1. monoclinic Rh4CuNiAl6 (C2/m): MS-PBEl (remark: doubtful: it includes the strain energy of another functional's geometry) E_mix (ref. Rh2CuAl3 and Rh2NiAl3, both Cmmm) 2.430 meV atom⁻¹